Computed values

* Al3USi (010) surface (Cmmm): RPBE adsorption energy of whole H2O in RPBE -0.24 eV